When LaCu₃Al₂ in P6/mmm, #191 is calculated with PBEsol+SOC (remark: doubtful: it includes the strain energy of another functional's geometry), the heat of formation is -0.30 eV atom⁻¹.

We ran DFT-r2SCAN on LiVPtHg in F4̄3m, #216 and found that its hole effective mass (harmonic mean over directions) is 0.301 mₑ, its VRH shear modulus G is 31.82 GPa, its Young's modulus E in the Hill approximation is 89.03 GPa, its C11 is 162.6 GPa and its C12 is 139.0 GPa.